Computed values

crystal; symmetry; system; functional; result
orthorhombic ZnSnN2; Pna21; -; strained cells' stresses (r2SCAN+rVV10); longitudinal elastic constant cl (input to AMSET) 248 GPa
ScHfNb2C4; #166; -; r²SCAN; atomic volume 12 Å³/atom
wolframite-type ScNbO4; -; temperature: 300; Boltzmann equation in the hybrid HSE06; "mean phonon thermal conductivity at 300 K from Boltzmann transport with the HSE06 hybrid functional 8.50 W/mK; min. principal κL (300 K, BTE, HSE06) 5.90 W/mK; ratio of largest to smallest principal lattice thermal conductivity at 300 K from the phonon Boltzmann equation at the HSE06 level 1.83; phonon ⟨Γ/ω⟩ at 300 K (HSE06, BTE) 1.80 %; HSE06 BTE fraction of phonon thermal conductivity arising from intermode tunneling at 300 K 6.00 %"
Ag3BO3; R-3c; -; r²SCAN; ε∞ (r2SCAN) 5.13